## reaction Ni(CH2CHCH2)2(g) + 3 AlH(CH3)2(g) → NiAl3(s) + 6 C2H2(g) + 19/2 H2(g)
CCSD(T) with measured sublimation enthalpies and rev-vdW-DF2's formation energy of the solid results
ΔH_298K for the reaction: 10.75 eV

## cubic Y2O3 [Ia-3, No. 206], Ir substitutional on Y, Wyckoff 8a site, 6-fold coordinated by O, mean neighbour distance 2.28 Å
G0W0@r²SCAN + r²SCAN relaxation energies results
remark: spin-orbit coupling matters here, and is left out; less sure for a partly filled d or f shell; the host's gap may be too narrow; not converged with the cell's size; not checked against measurements
(+1/0) CTL above the VBM: 2.83 eV

## elementary step CH3CH2CH3* + * → CH3CH2CH2* + H* on Mo3Si(110) with Si termination
optB88-vdW//rev-vdW-DF2 results
remark: the same calculation in rev-vdW-DF2 missed its lab check; the barrier may be too low, as DFT didn't follow the whole path
E_a from the adsorbed reactant: 1.16 eV
transition-state energy relative to the gas-phase reactant: 0.73 eV

## the gas-phase dissociation SiMe(OEt)3⁺ → Si(OEt)3⁺ + CH3
ωB97M-V//ωB97X-D3(BJ) results
remark: not checked against measurements
dissociation energy D_0: 0.67 eV

## gaseous RhOBr⁺, cation of: bromooxorhodium
ωB97M-V//ωB97X-D3(BJ) results
remark: a ground state's spin is unsure
spin multiplicity of the ground state: 4

## gas-phase reaction CH2CHCCH → CHCHCCH + H
a collision-limit estimate on r²SCAN-D4//PBE0-D3(BJ) with Lindemann falloff results
remark: not checked against measurements
lg(k_upper / s⁻¹) at 300 °C, 100 Pa of N2: -24.2

## δ-Ni2Al3 [P-3m1], (0001) top surface, current along [11-20], single crystal with fully diffuse surfaces
r²SCAN + a Boltzmann size-effect model results
remark: not checked against measurements; its bulk resistivity comes from a calculation that missed its lab check
square-wire resistivity at 295 K and 5 nm linewidth: 26.2 μΩ cm
square-wire resistivity at 295 K and 10 nm linewidth: 15.5 μΩ cm
square-wire resistivity at 295 K and 20 nm linewidth: 9.95 μΩ cm

## ε-SnCu3 [Pmmn, No. 59], top-surface normal (110), J in the surface plane, J ⊥ [001], single crystal, p = 0, b > a setting
r²SCAN + a Boltzmann size-effect model results
remark: not checked against measurements; its bulk resistivity comes from a calculation that missed its lab check
square-wire resistivity at 295 K and 5 nm linewidth: 24.6 μΩ cm
square-wire resistivity at 295 K and 10 nm linewidth: 15.3 μΩ cm
square-wire resistivity at 295 K and 20 nm linewidth: 10.5 μΩ cm